Computed values

When LaSbO4 [I41/a] is calculated with MACE-MPA-0 (machine-learned potential) (remark: without LO-TO splitting), the highest optical phonon frequency at Γ is 696 cm^-1.

We ran sX-LDA on the Rb₂CdF₄ (001) surface [#139] (13.8 Å thick film) and found that its ionization potential (IP) is 7.81 eV.

When the NdP₅ (001) surface [#11] (5.2 Å thick film) is calculated with r2SCAN meta-GGA, the CBM depth below vacuum is 4.42 eV.

We ran DFT-LDA on Cd2Hg2SeTe3 [Pm] (remark: doubtful: it includes the strain energy of another functional's geometry) and found that its E_form is -0.24 eV per atom.

When HfZrVSe₆ [#146] is calculated with DFT-LDA (remark: doubtful), the N(E) within ~0.4 eV of E_F is 0.491 states/eV per atom.

When bismuth on the calcium site in K2NiF4-type C2S (1 out of 18) is calculated with BLYP, the total spin magnetic moment of the cell is 0.998 Bohr magnetons and the largest atomic spin magnetic moment is 0.363 Bohr magnetons.

When CoNi₃Cu₂Al₆ [#38] is calculated with HSE12, the N(E) within ~0.4 eV of E_F is 0.238 states/eV per atom.

We ran HSE06+D3(BJ) on a neutral sulfur vacancy in SrH₂S₂ [#164] (45 atoms per supercell, pure elements as reference) (remark: doubtful: it includes the strain energy of another functional's geometry) and found that its E_form is 2.56 eV.

When the LaRh₂Si₂ (100) surface [#139] (6.1 Å thick film) is calculated with N12 (remark: doubtful: it includes the strain energy of another functional's geometry), the specific surface energy is 1.95 J m-2.

When Y₂AuZn₃Ga₄ [#21] is calculated with r2SCAN meta-GGA, the N(E) within ~0.4 eV of E_F is 0.297 states/eV per atom.

We ran BEEF-vdW on Sc₁₅MoN₁₆ [#229] and found that its N(E) within ~0.4 eV of E_F is 0.203 states/eV per atom.

When the CaAgAsO₄ (100) surface [#82] (13.9 Å thick film) is calculated with r2SCAN meta-GGA, the ionization potential (IP) is 5.86 eV.